DFT results

Task: estimate the RPBE//rev-vdW-DF2 result for Rh(C<sub>2</sub>H<sub>4</sub>)* on Al/Rh-terminated RhAl(110) precovered with 11.9 Al*/nm² (cell cross-section 1.01 nm^2) (remark: the same calculation in rev-vdW-DF2 missed its lab check on clean surfaces).
Answer: formation energy w.r.t. Rh(s) + CH<sub>4</sub>(g) + H<sub>2</sub>(g) 0.45 eV and ΔΔE_ads vs. clean surface (positive = weaker binding) -1.87 eV

Q: What does PBEsol on r2SCAN geometries give for Zr at an Ni site in a-Ni<sub>55</sub>W<sub>45</sub> (averaged over sites) (remark: not checked against measurements; a learned potential made the glass; only 1 site gave a value; sites were chosen for an easy hop of the host's atom)?
A: The dopant–vacancy pair binding energy, adjacent Ni vacancy, positive if attractive is -0.70 eV.

Task: estimate the r2SCAN+rVV10 result for an unsupported (100) thin film of fluorite-structured CeO<sub>2</sub> (Fm-3m) with 6 cation layers (after adsorption of 3 HF per 29 Å² on each of the two surfaces) (remark: not checked against measurements).
Answer: percentage change from bulk in the separation of cation layers 1 and 2 (labelled from the surface inwards, mean of upper and lower faces) 0.5 %, percentage change from bulk in the separation of cation layers 2 and 3 (labelled from the surface inwards, mean of upper and lower faces) 0.1 % and percentage change from bulk in the separation of cation layers 3 and 4 (labelled from the surface inwards, mean of upper and lower faces) 0.0 %

Q: What does DD-r2SCAN give for vanadium substituting for Sn in rutile tin dioxide (spin-polarized, total moment 0 μB at charge state +1 and 1 μB at charge state 0)?
A: The mass-weighted lattice relaxation ΔQ between the +1 and 0 charge states is 2.81 amu^½ Å and the largest shift in atomic position between the relaxed +1 and 0 charge states is 0.15 angstrom.

Task: estimate the HISS result for an O dangling bond (backed by one Si) with added CH3 near the interface of SiO2 on Si0.75Ge0.25(001) strained to Si (5.4 Å into the a-SiO<sub>2</sub> from interface 1) (remark: one site in one model; the site was built around H, so may be tight; a lower structure may be missing; not checked against measurements).
Answer: ΔE<sub>b</sub> (positive if bound) relative to a free CH<sub>3</sub> radical for E<sub>F</sub> = E<sub>VBM</sub>(Si<sub>0.75</sub>Ge<sub>0.25</sub>) 3.99 eV, energy to remove the bound CH<sub>3</sub> as a free radical, with E<sub>F</sub> at mid-gap of Si<sub>0.75</sub>Ge<sub>0.25</sub> 3.41 eV and binding energy (positive if bound) relative to a free CH<sub>3</sub> radical, Fermi level at the CBM of Si<sub>0.75</sub>Ge<sub>0.25</sub> 2.82 eV

Q: What does r²SCAN give for Rh at the coincidence interface of Cu(111) with N-terminated TiN(111) (substituting on the most compressed Cu site, one solute atom per 0.66 nm², matched at 4:3 surface cells, rotated by 30°, TiN strained by -2.4% and -2.4%) (remark: not checked against measurements; an idealized interface, with no sites tried inside the TiN)?
A: The E<sub>seg</sub> vs. substitutional solute in bulk Cu (E<sub>seg</sub> < 0: segregation favored) is 0.59 eV.

Task: estimate the ωB97M-V/C-PCM//B3LYP-D4 result for the reaction in water of the OH⁻ anion with the silicon nitride model compound Si(OH)<sub>3</sub>-NHSiH<sub>3</sub> to break the Si–N bond (+1 explicit H2O, [etchant] = 1 M, associative route) (remark: this method missed its lab check; the change with temperature is unreliable; with so few waters the barrier may be far off; ωB97M-V's Si-N barriers are far below those from measured etch rates).
Answer: log10 of the Eyring rate constant per bond (s⁻¹) at 80 °C and 1 M etchant 4.8

Task: estimate the r2SCAN+rVV10//rev-vdW-DF2 result for the ALD surface step MoOCl<sub>4</sub>* + B* → MoOCl<sub>3</sub>* + BCl* on Mo(321) with 16.2 nm⁻² of preadsorbed B (cell cross-section 1.11 nm^2) (remark: the same calculation in rev-vdW-DF2 missed its lab check on clean surfaces' barriers; the surface itself rearranges; the search may have missed a lower arrangement of the layer; the clean surface's value is doubtful).
Answer: coverage-induced shift of the transition-state energy from its clean-surface value, both relative to the gas phase 3.46 eV

Task: estimate the rev-vdW-DF2 result for an ordered monolayer of the phosphonic acid C8H19O3P (R-PO(OH)2 → RPO3H* + ½ H2, R = octyl) on Pd(111) (clean surface) (1-molecule cell, 5.09 molecules/nm²) (remark: this kind of calculation missed its lab check; r2SCAN+rVV10's magnetism here may be an artefact).
Answer: SAM thickness (uncoated surface's top atom to molecules' top atom, H atoms excluded) 11.8 angstrom

Q: What does r2SCAN+rVV10 give for one Ne atom in MgSiO<sub>3</sub> glass (at one cell's bottleneck, in a ring of 3 Mg, 3 Si and 6 O atoms, centred 1.63 Å from the nearest atom of the undisturbed glass, closest contact Ne to O 2.33 Å) (remark: not checked against measurements; a learned potential made the glass; bonds of the glass change)?
A: The overall permeation barrier along the optimal minimum-energy path (MEP) through the glass, referenced to the isolated gas species is 1.63 eV, the diffusion activation energy E<sub>D</sub> (maximum along the most favourable pathway through the glass, measured from the most stable site) is 1.54 eV and the zero-point energy (ZPE) correction to the energy barrier for permeation is 0.03 eV.

Q: What does PBEsol on HSE06 geometries give for an O vacancy with added H (charge +3; 0.9 Å into the amorphous HfO2 from the interface; nearest its centre are H at 0.0 Å, O at 1.0 Å and Hf at 2.8 Å) in a stack of amorphous HfO2 on amorphous SiO2 (remark: atoms' shifts narrowly missed their lab check; one small model of the interface; includes a wider rearrangement of the stack; atoms move off their sites; the passivant doesn't stay bonded at the defect)?
A: The initial-state O 1s core-electron binding energy shift (ΔCEBE) induced by the defect on one atom lying 3.1 Å from its centre, the lower in value of 2 classes at that radius is 0.27 eV, the initial-state O 1s core-level shift (CLS) in binding energy due to the defect for a single atom at 3.1 Å from its centre (higher in value of 2 inequivalent sites there) is 1.10 eV, the initial-state contribution to the defect-induced Hf 4f binding-energy shift of an atom 3.1 Å from the defect's center is 0.45 eV, the initial-state contribution to the defect-induced O 1s binding-energy shift of an atom 3.2 Å from the defect's center is 0.62 eV, the initial-state contribution to the defect-induced O 1s binding-energy shift of an atom 3.3 Å from the defect's center is 0.51 eV and the initial-state contribution to the defect-induced O 1s binding-energy shift of an atom 3.5 Å from the defect's center is 0.50 eV.

Task: estimate the harmonic transition-state theory on RPBE//rev-vdW-DF2 result for the reaction Al(Me-amd)(C2H5)2* → Al(C2H5)2* + Me-amd* on Al/Cu-terminated η2-CuAl(001) (axes b < c < a) (Me-amd: N,N'-dimethylacetamidinate).
Answer: log10 k<sub>f</sub>(200 °C) in s⁻¹ 10.6, log10 k<sub>f</sub>(300 °C) in s⁻¹ 11.1, log10 k<sub>f</sub>(400 °C) in s⁻¹ 11.5, log10 of the backward rate constant in site⁻¹ s⁻¹ at 300 °C and unit coverages 3.9 and log10 of the reaction probability per gas-surface collision at 300 °C -11.9

Q: What does r2SCAN+rVV10 give for Y/V co-substituted Pca2₁ ZrO<sub>2</sub> (Y on 6.25% of cation sites, V on 6.25% of cation sites) (cell and ions relaxed to zero stress, single Zr<sub>28</sub>Y<sub>2</sub>V<sub>2</sub>O<sub>64</sub> SQS cell) (remark: linear only in small fields)?
A: The orientationally averaged static dielectric constant, clamped cell is 39.9, the static dielectric constant along the long a axis at fixed strain is 25.0, the ε<sub>22</sub>(0), electronic plus ionic, at fixed strain is 34.4 and the κ along the polar axis c (static, fixed strain) is 60.2.

Q: What does LAK ΔSCF on r2SCAN geometries give for an In atom (neighbours O at 2.04, 2.08, 2.10 and 2.12 Å; nearest metal Zn at 3.16 Å; 3.95 Å from the defect) at an O vacancy (charge +2; the missing O was bonded to 3 Ga; nearest metals Ga at 1.6 Å, Ga at 2.1 Å, Ga at 2.7 Å, Ga at 2.7 Å and In at 3.2 Å) in amorphous InGaZnO<sub>4</sub> generated with a cooling rate of 3 K/ps (remark: not checked against measurements; a learned potential made the glass; includes a lasting rearrangement of the glass; without the cell's charged background, about 0.2 eV higher per unit of positive charge)?
A: The In 3d BE shift vs. mean In BE of the defect-free film is 0.28 eV.

Q: What does HSE06 give for Al<sub>Y</sub>–O<sub>i</sub> in cubic yttria (space group #206) (energetically preferred configuration in each charge state) (remark: not checked against measurements)?
A: The (0/-2) charge transition level above the VBM at -1.5% hydrostatic volume change is 2.485 eV, the (0/-2) charge transition level above the VBM at +1.5% hydrostatic volume change is 2.293 eV, the charge transition level ε(0/-2) relative to the VBM at -2% biaxial strain in the (001) plane, most favorable defect orientation is 2.491 eV, the ε(0/-2) − E<sub>VBM</sub> for the lowest-energy orientation under [110] uniaxial stress at -1% strain is 2.388 eV and the ε(0/-2) − E<sub>VBM</sub> for the lowest-energy orientation under [110] uniaxial stress at +1% strain is 2.334 eV.

Task: estimate the harmonic transition-state theory on RPBE//rev-vdW-DF2 result for the reaction SiH3N(CH3)2* → N(CH3)2* + SiH3* on Si-terminated Mo3Si(110) precovered with 7.4 Br per nm² (1.35 nm² cell) (remark: may be too fast, as any rise to the separated fragments isn't counted; the reactant is unbound in this method, so this means little).
Answer: log10 k<sub>f</sub>(200 °C) in s⁻¹ -41.4, log10 k<sub>f</sub>(300 °C) in s⁻¹ -32.6 and log10 k<sub>f</sub>(400 °C) in s⁻¹ -26.4

Task: estimate the HSE06 on r2SCAN geometries result for rutile GeO2 (P42/mnm) with Cl on 3.12% of the O sites (2.2×10²¹ cm⁻³) (periodic array of neutral dopants, at the undoped r2SCAN lattice, no spin-orbit coupling) (remark: this method missed its lab check).
Answer: Drude effective mass in the c direction of the dopant-free host with the same number of electrons in rigid bands 0.464 m_0 and m*<sub>opt</sub> ⊥ c (undoped host, rigid bands, same n) 0.572 m_0

Q: What does r²SCAN give for the nearest metal to an H on metal at an O vacancy holding two H (charge +2) in amorphous ternary oxide containing indium and zinc in a mole ratio of 1 to 3 (remark: such values missed their lab check; a learned potential made the glass)?
A: The site-averaged magnitude of the ⁶⁷Zn NMR quadrupolar coupling C_Q (5 such Zn sites) is 15.8 MHz, the 5-site minimum of the magnitude of C_Q = eQV_zz/h for Zn-67 where the atom in question is Zn is 10.8 MHz, the highest absolute value of C_Q(⁶⁷Zn) across 5 Zn-occupied sites is 24.4 MHz and the 1σ spread in the magnitude of C_Q(⁶⁷Zn) across 5 Zn sites is 5.3 MHz.

Q: What does HSE06 give for Zn<sub>Ga</sub>–Zn<sub>Ga</sub> in wurtzite gallium nitride (space group #186) (energetically preferred configuration in each charge state) (remark: it may have changed its form; not checked against measurements)?
A: The formation energy at +2% (001) biaxial strain relative to the unstrained crystal, q = 0 is -119 meV.

Q: What does r2SCAN ΔSCF give for an O atom (neighbours Ga at 1.90 Å (which has 4 O), Ga at 1.93 Å (4 O), Ga at 1.97 Å (4 O); 1.5 Å from the defect) at an O vacancy (charge +2; the missing O was bonded to 3 Ga; nearest metals Ga at 1.4 Å, Ga at 2.2 Å, Ga at 2.4 Å, Ga at 3.4 Å and Ga at 3.5 Å) in amorphous ternary oxide containing indium and gallium in a mole ratio of 1 to 5 (remark: not checked against measurements; a learned potential made the glass; the structure isn't a minimum in HSE06; includes a lasting rearrangement of the glass; without the cell's charged background, about 0.2 eV higher per unit of positive charge)?
A: The O 1s BE shift vs. mean O BE of the defect-free film is 0.80 eV.

Task: estimate the RPBE ΔSCF on r2SCAN+rVV10 geometries result for a Cl atom (in BCl2; bonded to B, and to Al of the surface) of the adsorbed product of the step BCl3 → BCl2* + Cl* on bare Al(111) (coverage 0.91 per nm²) (remark: not checked against measurements; the product may have lower forms).
Answer: BE(Cl 2p3/2) + Φ(adsorbate-free surface) − BE(Cl 2p3/2, Cl bonded to B in BCl<sub>3</sub> gas) -3.37 eV

Task: estimate the DD-r2SCAN result for a Zr<sub>Sc</sub> center in bixbyite scandia (Sc site in a shell of 6 O, mean radius 2.12 Å, charge states 0 and -1 with net moments of 1 μB and 0 μB respectively) (remark: one charge is never the lowest (negative U); such values missed their lab check).
Answer: luminescence band width at 0 K for capture of a hole by the defect with charge -1 0.57 eV

Q: What does r²SCAN give for a Si dangling bond (backed by three Si) near the interface of Al2O3 on Si(001) (0.9 Å into the Si from interface 1, the upper (001) face of Si against Al2O3, total charge -1, reaction: Si-H → H in one of that atom's back bonds) (remark: one path at one site in one model; more than one step, with one saddle converged; only H's modes are counted; the same calculation in HSE06 missed its lab check)?
A: The zero-point vibrational energy (ZPVE) correction to the forward barrier height, with H is -0.072 eV, the ZPE correction to the forward barrier (D) is -0.051 eV, the zero-point correction to the reverse barrier with hydrogen is -0.072 eV, the ΔZPE‡_rev (D) is -0.051 eV, the reaction ZPE change, products minus reactants, with ¹H is 0.000 eV and the reaction-energy shift from zero-point motion for ²H is 0.000 eV.

Task: estimate the harmonic transition-state theory on r2SCAN+rVV10//rev-vdW-DF2 result for the reaction Ir(EtCp)(cod)* + O* → Ir(cod)* + cyclo[C(CH2CH3)(O)CHCHCHCH]* on Ir(211) (cod: 1,5-cyclooctadiene) (remark: the same calculation in rev-vdW-DF2 missed its lab check on barriers; an adsorbate's ring lies on the surface, and has nearly left its metal; the saddle is only one stage's, and another may be higher; the barrier may be far too high, as the path may not begin at the reactant's lowest pose; DFT didn't follow the whole path).
Answer: log10 of the forward rate constant in s⁻¹ at 200 °C, per site at unit coverages -10.1, log10 of the forward rate constant in s⁻¹ at 300 °C, per site at unit coverages -6.0 and log10 of the forward rate constant in s⁻¹ at 400 °C, per site at unit coverages -3.2